Ti₂W [P-3m1] | anisotropic Eliashberg theory in PBEsol | superconducting temperature by anisotropic Eliashberg theory 12.5 K
BaZn [Pm-3m] | anisotropic Eliashberg theory in PBEsol | superconducting temperature by anisotropic Eliashberg theory 0.9 K
CaRh₂P₂ [I4/mmm] | anisotropic Eliashberg theory in PBEsol | superconducting temperature by anisotropic Eliashberg theory 1.8 K
Ta3Re3Si2B [P-62m] | anisotropic Eliashberg theory in PBEsol | superconducting temperature by anisotropic Eliashberg theory 2.9 K
CuS [Cm] | anisotropic Eliashberg theory in PBEsol | superconducting temperature by anisotropic Eliashberg theory 0.0 K [experiment: CuS (covellite, P63/mmc): superconducting temperature = 1.6 K (approximate value)]
LiPdBe₂ [Fm-3m] | anisotropic Eliashberg theory in PBEsol | superconducting temperature by anisotropic Eliashberg theory 3.7 K
HfTaNb4 [P-3m1] | anisotropic Eliashberg theory in PBEsol | superconducting temperature by anisotropic Eliashberg theory 14.2 K
ZrTiAl₆ [Fm-3m] | anisotropic Eliashberg theory in PBEsol | superconducting temperature by anisotropic Eliashberg theory 0.3 K
Sr₂AgCd [Fm-3m] | anisotropic Eliashberg theory in PBEsol | superconducting temperature by anisotropic Eliashberg theory 0.2 K
SrGa [Cmcm] | anisotropic Eliashberg theory in PBEsol | superconducting temperature by anisotropic Eliashberg theory 1.3 K
Rh3TlSn2 [P6/mmm] | anisotropic Eliashberg theory in PBEsol | superconducting temperature by anisotropic Eliashberg theory 0.0 K
Sc2Tc3Ru [P63/mmc] | anisotropic Eliashberg theory in PBEsol | superconducting temperature by anisotropic Eliashberg theory 10.8 K
ThRhP [I4₁md] | anisotropic Eliashberg theory in PBEsol | superconducting temperature by anisotropic Eliashberg theory 4.9 K
NbC [R-3m] | anisotropic Eliashberg theory in PBEsol | superconducting temperature by anisotropic Eliashberg theory 20.2 K [experiment: NbC (Fm-3m): superconducting temperature = 10 K (half of normal resistance lost)]
ZrCu2Zn [Fm-3m] | anisotropic Eliashberg theory in PBEsol | superconducting temperature by anisotropic Eliashberg theory 0.0 K
LuYHg₂ [Fm-3m] | anisotropic Eliashberg theory in PBEsol | superconducting temperature by anisotropic Eliashberg theory 0.6 K